First-principles data

| compound | symmetry | case | method | remark | result |
|---|---|---|---|---|---|
| Sn7Si | P-43m | - | GGA-PBEsol | doubtful | N(E) within ~0.2 eV of E_F 0.046 states/eV per atom |
| cubic Pd2ZnBi | Fm-3m | - | GGA-PBEsol | - | N(E) within ~0.2 eV of E_F 0.285 states/eV per atom; mean Fermi speed 7.904 10⁵ m/s; isotropic shear modulus μ (Hill approximation) 10.71 GPa; isotropic Young's modulus in the Voigt–Reuss–Hill (VRH) scheme 31.24 GPa; elastic stiffness c11 142.7 GPa; elastic stiffness c12 118.3 GPa |
| tetragonal BaCuPbO4 | I4mm | ε_biax = +2.25% in the (100) plane, all other strains zero | GGA-PBEsol | - | N(E) within ~0.2 eV of E_F 0.428 states/eV per atom; E_strain 7.670 meV per atom |
| tetragonal ordered Ta0.5Nb0.5Se4 | P422 | ε_biax = +2.4% in the (001) plane, all other strains zero | SCAN | - | N(E) within ~0.2 eV of E_F 0.259 states/eV per atom |
| hexagonal niobium phosphide | P6_3mc | - | PW91 | doubtful | N(E) within ~0.2 eV of E_F 0.425 states/eV per atom |
| Mn2AlAs3 | P-6m2 | at 9 GPa | GGA-PBEsol | - | N(E) within ~0.2 eV of E_F 0.669 states/eV per atom; maximum atom-resolved spin moment 0.000 μB |
| Mo | Im-3m | - | r2SCAN meta-GGA | - | N(E) within ~0.2 eV of E_F 0.570 states/eV per atom; mean Fermi speed 8.322 10⁵ m/s |
| trigonal Ag2PbHfO4 | P-3m1 | - | RPBE | - | N(E) within ~0.2 eV of E_F 0.407 states/eV per atom |
| rhombohedral NbSSe | R3m | -0.8% (0001) biaxial strain | DFT-LDA | - | N(E) within ~0.2 eV of E_F 0.870 states/eV per atom; mean Fermi speed 2.364 10⁵ m/s |
| tetragonal SnCuO2 | P4mm | - | vdW-DF2 | - | N(E) within ~0.2 eV of E_F 0.437 states/eV per atom; mean Fermi speed 3.137 10⁵ m/s |
| hexagonal FeTaP2Cl2 | P-6m2 | - | GGA-PBE | - | N(E) within ~0.2 eV of E_F 0.423 states/eV per atom; spin polarization near the Fermi level 15.68 %; maximum atom-resolved spin moment 0.726 μB |
| monoclinic Hf5Nb3 | Pm | at 20 gigapascals | WC | - | N(E) within ~0.2 eV of E_F 1.022 states/eV per atom |